Calculated properties

Ti4GaSiN2 in P-6m2 by r²SCAN -> imaginary part of the interband dielectric function at 0.5 eV 60, imaginary part of the interband dielectric function at 0.75 eV 48, imaginary part of the interband dielectric function at 1 eV 36, imaginary part of the interband dielectric function at 1.25 eV 27, imaginary part of the interband dielectric function at 1.5 eV 23, imaginary part of the interband dielectric function at 2 eV 19
Pb2Sb2S5 in Pnma by r2SCAN+rVV10 -> CBM effective mass 0.46 m₀
RaWF6 in C2/m by r2SCAN+U -> Bader partial charge averaged over Ra sites 1.82 e, Bader partial charge averaged over W sites 2.74 e, Bader partial charge averaged over F sites -0.76 e
Y4US7 in Cm by r²SCAN -> magnetic moment 0.00 μB per atom
La2Pd4Ga3Sb in P-4m2 by r²SCAN -> density of states at the Fermi level 0.59 per eV per atom
PdPtCuIn in I-4m2 by r²SCAN -> unscreened Drude plasma frequency ħω_p 6.85 eV, minimum unscreened ħω_p over polarizations 5.89 eV, −ε1/ε2 at 633 nm 0.33, solar absorptance of an opaque sample 34 %, VLT (10 nm film) 29 %, hyperbolic spectral bandwidth Δ(ħω) 0.00 eV
TiFeAl in Cmcm by r²SCAN -> Ti 3d partial density of states at the Fermi level per eV per Ti atom 0.72, Fe 3d partial density of states at the Fermi level per eV per Fe atom 0.71, Al 3p partial density of states at the Fermi level per eV per Al atom 0.25
Y8Si3PTe4 in R-3m by r2SCAN+rVV10 -> reflectivity (450 nm) 33 %, reflectivity (550 nm) 35 %, reflectivity (633 nm) 38 %, reflectivity (650 nm) 39 %